Calculated properties

Q: What does GW (G0W0 from r2SCAN) give for C6H4S4 (space group P-1) (at 1.5 GPa)?
A: The calculated Eg^dir is 3.310 eV.